First-principles data

- non-crystalline Si₃N₄ with 4.3 surface NH₂ and 4.3 surface NH per square nanometer, MoO2Cl2 adsorbed on a full inhibitor layer of CF3C2H4SH (bound by CF3C2H4SH + NH2* → C3H4SF3* + NH3; 3.4 per nm²), A = 1.16 nm² per cell: r2SCAN+rVV10 (remark: one patch of a glass that a learned potential made; the slab has a lower form) shortest distance from the molecule's Mo to an inhibitor's F 3.05 Å, height of the precursor's Mo above the undisturbed layer's top heavy atom -0.3 Å, net Bader charge of the adsorbed molecule 0.02 e